Calculations on O2 on the bare copper (100) surface (molecular adsorption, coverage 0.99 nm⁻²) with rev-vdW-DF2 yield a minimum O-Cu distance between adsorbate O and surface Cu of 1.95 Å.